DFT results

At the DFT (PBEsol) level, CaGaIr2Si (P4/nmm, tetragonal) shows a bulk modulus of 157 GPa.
At the DFT (PBEsol) level, CrIr5 (Amm2) shows a bulk modulus of 372 GPa.
According to r2SCAN meta-GGA, CaNO2Ta (Pmc2_1, orthorhombic) has a bulk modulus of 160 GPa.
At the PET-OMAD-S (machine-learned potential) level, Au2CuSn3 (C2/m, monoclinic) shows a bulk modulus of 86 GPa.